Computed values

Ti<sub>3</sub>NbAl<sub>2</sub>C<sub>2</sub> (P3m1)
functional: LDA
cell volume per atom: 13 Å^3/atom

Ca2CdAs2 (Cmc21)
functional: HSE06+D3
net magnetic moment μ: 0.0 μB per atom

La<sub>3</sub>ScO<sub>6</sub> (R-3)
functional: an optimally tuned hybrid (PBE-based)
tuned short-range exact-exchange admixture: 24.1 %
Wannier function spread (tuning orbital): 1.44 Å²

Sr<sub>5</sub>PbNb<sub>36</sub>O<sub>96</sub> (C2)
functional: r2SCAN0
bandgap calculated with the r²SCAN0 hybrid functional: 4.43 eV

InGeSe<sub>3</sub> (R-3)
functional: r²SCAN
ΔE<sub>f</sub>: -0.5 eV atom⁻¹

B2 FeCo(110) surface (Pm-3m)
functional: RPBE
non-dissociative H<sub>2</sub>O adsorption energy with the RPBE functional: -0.19 eV

wurtzite ZnO (P6<sub>3</sub>mc), S<sub>i</sub> defect
functional: the study of a defect (r2SCAN, against HSE06's band edges)
E<sub>f</sub>(defect) at E<sub>F</sub> = (E<sub>V</sub> + E<sub>C</sub>)/2 for the most favorable chemical potentials: 3.87 eV
formation energy of the interstitial with the Fermi level at midgap, referenced to the pure element: 3.32 eV

MoSeS (P-3m1)
functional: optB86b-vdW
cell volume per atom: 19 Å^3/atom

Sr<sub>3</sub>GeN<sub>3</sub> (R-3)
functional: r2SCAN+rVV10
cell volume per atom: 19 Å^3/atom

TlSc<sub>4</sub>Se<sub>3</sub> (P6<sub>3</sub>/mmc)
functional: r²SCAN
modulus of rigidity: 42 GPa
elastic modulus: 108 GPa

Zr<sub>2</sub>CuSi<sub>2</sub> (C2/m)
functional: r²SCAN
net magnetic moment μ: 0.0 μB per atom

CuGeAsTe (Pca2<sub>1</sub>)
functional: r2SCANh
calculated direct band gap: 0.37 eV
mass per unit volume: 5.83 g/cc
E<sub>hull</sub> (compound itself excluded from the hull): 19 meV per atom